{"compound": "AgZnAsS4", "space_group": "#82", "method": "evGW0@r2SCAN", "calculated smallest valence-to-conduction band gap at the same k-point [eV]": 3.187}
{"compound": "WMo2", "space_group": "P4/nmm", "system": "on the lattice of TaMo2", "method": "DFT-PBEsol", "N(E) within ~0.2 eV of E_F [states/eV per atom]": 0.578, "ħω_p (directional average) [eV]": 7.557, "unscreened plasma energy in the basal plane [eV]": 7.635, "Drude plasma frequency for light polarized along c [eV]": 7.400, "direction-averaged ρλ [10⁻¹⁶ Ω m²]": 7.415, "ρλ perpendicular to the c-axis [10⁻¹⁶ Ω m²]": 7.384}